Sc4MgPt5 (P4/mmm, No. 123) by r2SCAN → CIE 1976 lightness 82, color coordinate a* -2, color parameter b* 27, chroma C* 27
Ca2Ir2Sn3 (C2/m) by r2SCAN → CIE 1976 lightness 74, color coordinate a* 0.00, color parameter b* 3, chroma C* 3
La2GeSi2 (C2/m, No. 12) by r2SCAN → CIE 1976 lightness 76, color coordinate a* 1, color parameter b* 5, chroma C* 5
Ca2Zn (I4/mmm) by r2SCAN → CIE 1976 lightness 89, color coordinate a* -4, color parameter b* 19, chroma C* 20
SrZn2In (Pmma) by r2SCAN → CIE 1976 lightness 84, color coordinate a* -1, color parameter b* 1, chroma C* 1
Pt2Ag4Au5 (C2/m, No. 12) by r2SCAN → CIE 1976 lightness 84, color coordinate a* 1, color parameter b* 8, chroma C* 8
SrScIn2 (P4/mmm, No. 123) by r2SCAN → CIE 1976 lightness 81, color coordinate a* -1, color parameter b* 5, chroma C* 5
MgTi (Cmme) by r2SCAN → CIE 1976 lightness 85, color coordinate a* -1, color parameter b* 1, chroma C* 1